Ag1 Br1 Cl5 Cs2 In1 (I4mm) by WC (remark: doubtful: it includes the strain energy of another functional's geometry) => enthalpy of mixing ΔH_mix from the Fm-3m end members Cs2AgInCl6 and Cs2AgInBr6 4.070 meV per atom